Compound; Symmetry; Method; γ_surf [J m⁻²]
CdSe(201) surface; Pa-3; r²SCAN; 0.40